[r2SCAN] SnFe3Si [#129] (remark: the magnetic order is undecided): largest atomic moment = 2.75 μB, magnetisation = 0.00 T, size of the spin polarisation at Fermi level = 0.00 %, lead of parallel spins over the best other order = -1 meV per magnetic atom
[r²SCAN+rVV10] Ni3Ti2As4 [#6]: net magnetic moment = 0.00 μB/atom
[r2SCAN] RuNi2La4 [#122]: shear modulus = 11 GPa, Young's modulus = 30 GPa
[r2SCAN] Dy2MoO5 [C2/m] (remark: 4f moments left out): largest atomic moment = 0.48 μB, magnetisation = 0.00 T
[r²SCAN+rVV10] Ru2SiO7 [#119]: formation energy = -1.47 eV/atom
[r²SCAN+U] NiCu2Cl6 (10-1) [#12]: surface energy = 0.13 J/m2
[SCAN] Tc2WO7 [#119]: formation energy = -1.67 eV/atom
[r²SCAN with spin-orbit coupling] SnHgNa2 [#63], temperature: 300, doping: 20: conductivity mass with 10²⁰ electrons per cm³ at 300 K = 0.38 mₑ, conductivity mass with 10²⁰ holes per cm³ at 300 K = 0.32 mₑ